Crystal	Space group	System	Theory	Remark	Result
zinc-blende hafnium monocarbide	-	-	DFT (PBE)	-	a 5.040 Å
Pb2ZrTiO6	Pmm2	Bi substituting for Pb, 12.5% Bi	DFT (PBEsol)	doubtful: the moment doesn't fit the electron count, so bands are partly filled on this k-mesh	total spin magnetic moment of the cell 0.700 Bohr magnetons; maximum local spin moment 0.177 Bohr magnetons